DFT results

Si(100)-(2×1), with one H on each dimer atom, etch step (*Si)2(*SiH)SiH + HCl(g) → (*Si)2SiHCl + *SiH2 (HCl breaking the Si-Si dimer bond; doped with P; P in place of a subsurface Si, two bonds from the site), 1.18 nm² cell | r2SCAN+rVV10 (remark: a state is metallic, and so sensitive to the k-mesh; for very heavy doping, and the dopant's effect is uncertain by about 0.1 eV) | dipole change Δμ per cell along the outward surface normal (adsorbed-product state minus starting surface): -0.11 e Å
AlN(10-10) with all outermost Al and N atoms singly capped by F and H respectively, etch step *NH + HF(g) → F (on 1 Al) + *NH-H (HF splitting its H-F bond), simulation cell of 0.93 nm² | r2SCAN+rVV10 (remark: the product has a lower form) | dipole change Δμ per cell along the outward surface normal (adsorbed-product state minus starting surface): -0.12 e Å
α-cristobalite SiO2(101) with 4.9 Si-H per nm², etch step (*O)3SiH + HF(g) + NH3(g) → (*O)3SiF + H2(g) + NH3(g) (HF replacing H, with NH3 as the proton's relay), 1.63 nm² cell | r2SCAN+rVV10 | Δμ⊥ per cell (outward positive, post-step minus pre-step surface, any gas product gone): -0.16 e Å
bare rutile SnO2(110) slab, etch step CHF3(g) → CF2 (near the surface, with no covalent bond to it) + F (on 1 Sn) + H (on 1 O) (CHF3 breaking its C-F bond), simulation cell of 1.29 nm² | r2SCAN+rVV10 (remark: sensitive to the slab's thickness; the product is barely a minimum) | dipole change Δμ per cell along the outward surface normal (adsorbed-product state minus starting surface): 0.24 e Å
hydrogen-terminated germanium (110) with one Ge-H bond per top-layer atom, etch step (*Ge)(*GeH)2GeH + HF(g) + NH3(g) → (*Ge)(*GeH)2GeF + H2(g) + NH3(g) (HF replacing H, with NH3 as the proton's relay), simulation cell of 1.36 nm² | r2SCAN+rVV10 | μ⊥(TS) − μ⊥(initial surface) per cell, positive toward the vacuum: 0.49 e Å | net charge on the reacting Ge atom at the transition state from Hirshfeld population analysis: 0.17 e | net charge on the reacting F atom at the transition state from Hirshfeld population analysis: -0.26 e | net charge on the reacting N atom at the transition state from Hirshfeld population analysis: -0.12 e | Δμ⊥ per cell (outward positive, post-step minus pre-step surface, any gas product gone): -0.16 e Å
otherwise H-covered diamond(111), reaction CH3* → CH2* + H* (decomposition of an adsorbed fragment; the group's H moves to a surface C atom that is two bonds from its site) at two neighbouring top atoms (C-CH3 and bare C), 0.88 nm² cell | r2SCAN+rVV10 | change in the slab's outward dipole per supercell on going from the initial surface to the saddle point: -0.01 e Å | change in the cell's outward dipole (with the products adsorbed, from the surface before the step): 0.04 e Å
Si0.5Ge0.5(100)-(2×1), with one Cl on each dimer atom, etch step (*Ge)(*Si)(*SiCl)GeCl + HCl(g) → (*Ge)(*Si)GeCl2 + *SiHCl (HCl breaking the Ge-Si dimer bond), at the Ge that starts bonded to Cl at 2.16, Si at 2.41, Si at 2.47 and Ge at 2.44 Å, whose 2.47 Å bond breaks, 1.22 nm² cell | r2SCAN+rVV10 (remark: one random arrangement of the alloy) | μ⊥(TS) − μ⊥(initial surface) per cell, positive toward the vacuum: -0.01 e Å | net charge on the reacting Ge atom at the transition state from Hirshfeld population analysis: 0.18 e | net charge on the reacting Si atom at the transition state from Hirshfeld population analysis: 0.07 e | net charge on the reacting Cl atom at the transition state from Hirshfeld population analysis: -0.06 e | net charge on the reacting H atom at the transition state from Hirshfeld population analysis: 0.00 e | dipole change Δμ per cell along the outward surface normal (adsorbed-product state minus starting surface): -0.01 e Å
otherwise clean GaN(11-20), reaction H2O(g) + CH3* → OH* + CH4(g) (exchange with a surface group; the molecule's H atom bonds to the surface group's C atom, and the rest of the molecule stays on the surface) at a surface Ga atom, H on an adjacent N atom, 1.14 nm² surface cell | r2SCAN+rVV10 (remark: the saddle covers only part of the step) | change in the slab's outward dipole per supercell on going from the initial surface to the saddle point: 0.14 e Å
(0001)-oriented β-Si3N4 covered by NH2 and NH species at respective areal densities of 6.0 and 6.0 per nm², etch step (*N)2(*NH)Sn(NH2) + HCl(g) → (*N)2(*NH)SnCl + NH3(g) (HCl replacing NH2; Sn in place of the reacting Si atom), simulation cell of 1.50 nm² | r2SCAN+rVV10 (remark: the saddle covers only a later part of the step) | μ⊥(TS) − μ⊥(initial surface) per cell, positive toward the vacuum: -0.18 e Å
4H-SiC(0001), with one OH on each top Si atom, etch step (*C)3Si(OH) + HBr(g) → (*C)3SiBr + H2O(g) (HBr replacing OH), 0.98 nm² cell | r2SCAN+rVV10 (remark: on the hexagonally stacked one of this polytype's two terraces) | Δμ⊥ per cell (outward positive, post-step minus pre-step surface, any gas product gone): -0.10 e Å
H-saturated Si(001)-(2×1) with in-plane strain εxx = εyy = −1.5%, neutral Sn atom on Si's site, in-plane supercell area of 2.29 nm² | r2SCAN+rVV10 | change in the cell's outward dipole (with Sn in the sixth atomic layer, from the slab with Sn in the ninth atomic layer): 0.00 e Å
bare α-Al2O3(0001), reaction AlMe3 → AlMe2* + Me* (dissociative adsorption), in-plane supercell area of 1.37 nm² | r2SCAN+rVV10 (remark: the path is probably at a poor site) | change in the cell's outward dipole (with the products adsorbed, from the surface before the step): -0.41 e Å